DFT results

cubic CrMn₂Ni in Fm3̄m, (001) in-plane biaxial strain of +2.4%
functional: PBEsol
remark: doubtful
computed energy gap: 0.00 eV